compound, space group, functional, softest optical mode frequency at q = 0 (negative if unstable) [cm-1]
orthorhombic ordered HfS₀.₅Se₁.₅, Pmn2₁, rVV10, 16.66
La2YNi, Pnma, MACE-MPA-0 (machine-learned potential), 43.13
hexagonal Ga₃CoLa₃Ge₂, P-62m, MACE-MPA-0 (machine-learned potential), 54.82
tetragonal SnCuAg₂Te₄, I-42m, GGA-PBEsol, 43.30